r²SCAN+rVV10 gives a (110)-oriented RuNbSb half-Heusler surface a surface energy of 2.2 J/m2.
PBE predicts that a (103)-oriented BeNi2 surface (I4/mmm, #139) (no spin) has a surface energy of 2.2 J/m2.
PBE gives the (0001) surface of Ba5Bi3 (P63/mcm) a surface energy of 0.4 J/m2.
PBE predicts that the (0001) surface of Lu5Rh3 (P63/mcm) has a surface energy of 1.0 J/m2.
PBE gives a (110)-oriented ZnBePt2 surface (Fm-3m, #225) a surface energy of 1.2 J/m2.
r²SCAN predicts that a (10-11)-oriented AlTi2N MAX phase surface has a surface energy of 2.1 J/m2.
PBE predicts that the (112) surface of TiSb2 (I4/mcm) has a surface energy of 0.8 J/m2.
r²SCAN+rVV10 predicts that the (110) surface of Na4Pd9Pb3 (Pm-3m) has a surface energy of 0.8 J/m2.
r²SCAN+rVV10 predicts that a (103)-oriented NiCaSiH surface (Pnma, #62) (no spin) has a surface energy of 1.1 J/m2.
r²SCAN gives the (01-11) surface of TcPt3B (P3m1) a surface energy of 1.4 J/m2.
r²SCAN+rVV10 gives a (101)-oriented chalcopyrite zinc silicon diarsenide surface a surface energy of 1.0 J/m2.
PBE gives a (001)-oriented GaIr2B2 surface (I4/mmm, #139) a surface energy of 1.4 J/m2.